compound; system; theory; remark; ω_harm [1/cm]
a-SiO2 terminated by OH at an areal density of 4.1 nm⁻²; "band of the bend of OH bonded to Si (mixed with the motion of the slab's own bonds; the lower in wavenumber of 2 such; one mode per cell) at the reacting site before the step O-H* + Si(nPr)Cl3 → O-Si(nPr)Cl2* + HCl, supercell cross-section 1.5 nm²"; rev-vdW-DF2; "such values missed their lab check in r2SCAN+rVV10; one small patch, and a learned potential made the glass; less sure, as it couples to atoms that were held"; 817